DFT-PBEsol predicts that neutral V_N (site 3 of 7) in As1 Ga7 In1 N7 (#6) (calculated in a cell of 32 atoms) has an electronic DOS in a window of about ±0.4 eV centered on the Fermi energy of 0.113 states/eV per atom.
r2SCAN+rVV10 gives Co1 Cu1 Pd1 Pt1 (#99) an electronic DOS in a window of about ±0.4 eV centered on the Fermi energy of 0.719 states/eV per atom, a spin polarization near the Fermi level of -53.58 % and a largest atomic spin magnetic moment of 2.223 Bohr magnetons.